DFT results

## rhombohedral ordered CdTe0.8S0.2 (R3m), chlorine substitutional on tellurium
a hydrogen-like model (on r2SCAN+rVV10's band mass) results
remark: a hydrogen-like estimate
deepest defect level from the nearest band edge (HSE06): 0.02 eV
Cl donor level below the conduction band minimum (HSE06): 0.02 eV

## monoclinic ordered MgSe0.2S0.8 (C2/m), bromine substitutional on sulfur
a hydrogen-like model (on r2SCAN's band mass) results
remark: a hydrogen-like estimate
deepest defect level from the nearest band edge (HSE06): 0.02 eV
Br donor level below the conduction band minimum (HSE06): 0.02 eV